Q: What does SevenNet-0 (machine-learned potential) give for Cd₅OS₄ in #119 (remark: without LO-TO splitting)?
A: The highest zone-center phonon is 320 cm-1.

Task: estimate the SevenNet-0+D3(BJ) (machine-learned potential) result for La₄N₂O₃ in #12 (remark: without LO-TO splitting).
Answer: highest zone-center phonon 554 cm-1

Q: What does PET-OMat-S (machine-learned potential) give for MgSc3Au2 in P4/mmm (remark: without LO-TO splitting)?
A: The highest zone-center phonon is 258 cm-1.

Q: What does PET-OMat-S (machine-learned potential) give for Hf₂ZrIrN in #63 (remark: without LO-TO splitting)?
A: The highest zone-center phonon is 489 cm-1.

Q: What does SevenNet-0 (machine-learned potential) give for Sc₄GeS₃ in #139 (remark: without LO-TO splitting)?
A: The highest zone-center phonon is 273 cm-1.

Q: What does PET-OMat-S (machine-learned potential) give for MgAg₈In₂ in #12 (remark: without LO-TO splitting)?
A: The highest zone-center phonon is 206 cm-1.

Task: estimate the PET-OMAD-S (machine-learned potential) result for LaAu₃As₂ in #2 (remark: without LO-TO splitting).
Answer: highest zone-center phonon 202 cm-1

Task: estimate the DFT (PBEsol) result for Ca2Bi3 in C2/m (remark: without LO-TO splitting).
Answer: highest zone-center phonon 176 cm-1

Q: What does DFT (PBEsol) give for HgInPSe in #160 (remark: without LO-TO splitting)?
A: The highest zone-center phonon is 301 cm-1.

Q: What does PET-OMat-S (machine-learned potential) give for Pb₂CdTe₃ in #71 (remark: without LO-TO splitting)?
A: The highest zone-center phonon is 106 cm-1.

Q: What does PET-OMAD-S (machine-learned potential) give for HfTi₃Ga₂ in #26 (remark: without LO-TO splitting)?
A: The highest zone-center phonon is 292 cm-1.

Q: What does PET-OMat-S (machine-learned potential) give for Pb2SnSTe2 in P3m1 (remark: without LO-TO splitting)?
A: The highest zone-center phonon is 168 cm-1.

Task: estimate the rVV10 result for Cu₂SnCl₆ in #146 (remark: without LO-TO splitting).
Answer: highest zone-center phonon 271 cm-1

Task: estimate the PET-OMAD-S (machine-learned potential) result for La₂AlSi in #26 (remark: without LO-TO splitting).
Answer: highest zone-center phonon 322 cm-1

Q: What does r2SCAN meta-GGA give for Mg₂In₅Bi in #55 (remark: without LO-TO splitting)?
A: The highest zone-center phonon is 166 cm-1.

Task: estimate the DFT (PBEsol) result for Ir₂Zn₂B in #127 (remark: without LO-TO splitting).
Answer: highest zone-center phonon 645 cm-1

Q: What does DFT (PBEsol) give for BaAu₂AgGa in #119 (remark: without LO-TO splitting)?
A: The highest zone-center phonon is 144 cm-1.

Task: estimate the PET-MAD-S 1.6 (machine-learned potential) result for Fr2AgAuCl6 in I4/mmm (remark: without LO-TO splitting).
Answer: highest zone-center phonon 313 cm-1

Q: What does DFT (PBEsol) give for SbTeSe in C2/m (remark: without LO-TO splitting)?
A: The highest zone-center phonon is 211 cm-1.

Task: estimate the PET-OMAD-S (machine-learned potential) result for Ca2YZn3 in P4/mmm (remark: without LO-TO splitting).
Answer: highest zone-center phonon 180 cm-1

Task: estimate the PET-MAD-S 1.6 (machine-learned potential) result for SrPt₂In₃ in #63 (remark: without LO-TO splitting).
Answer: highest zone-center phonon 200 cm-1

Q: What does PET-OMat-S (machine-learned potential) give for MoCrC in P3m1 (remark: without LO-TO splitting)?
A: The highest zone-center phonon is 653 cm-1.

Task: estimate the DFT (PBEsol) result for Cs₃K₂AuAs₂ in #166 (remark: without LO-TO splitting).
Answer: highest zone-center phonon 189 cm-1

Task: estimate the DFT (PBEsol) result for Au7Ag6 in R-3m (remark: without LO-TO splitting).
Answer: highest zone-center phonon 223 cm-1

Q: What does MACE-MPA-0 (machine-learned potential) give for Ir₈Pt in #139 (remark: without LO-TO splitting)?
A: The highest zone-center phonon is 176 cm-1.

Task: estimate the DFT (PBEsol) result for IrNiSi in F-43m (remark: without LO-TO splitting).
Answer: highest zone-center phonon 407 cm-1

Task: estimate the SevenNet-l3i5 (machine-learned potential) result for HfRuGa in P-62m (remark: without LO-TO splitting).
Answer: highest zone-center phonon 246 cm-1

Q: What does DFT (PBEsol) give for V₂MoCr in #225 (remark: without LO-TO splitting)?
A: The highest zone-center phonon is 309 cm-1.

Q: What does MACE-MPA-0 (machine-learned potential) give for TiV₅ in #65 (remark: without LO-TO splitting)?
A: The highest zone-center phonon is 243 cm-1.

Task: estimate the r2SCAN meta-GGA result for RhCo₃Ni₂ in #156 (remark: without LO-TO splitting).
Answer: highest zone-center phonon 287 cm-1

Task: estimate the MACE-MPA-0 (machine-learned potential) result for MgBeZn₂Te₄ in #156 (remark: without LO-TO splitting).
Answer: highest zone-center phonon 468 cm-1

Q: What does PET-OMat-S (machine-learned potential) give for Fe₂Ni₇ in #162 (remark: without LO-TO splitting)?
A: The highest zone-center phonon is 282 cm-1.